Simulation summary

formula; method; remark; thermochemical onset at 0 K [eV]
dissociative ionization of gas-phase MoClI by electron impact to give MoI⁺ + Cl + 2e⁻; CCSD(T)//ωB97X-D3(BJ); not checked against measurements; 11.60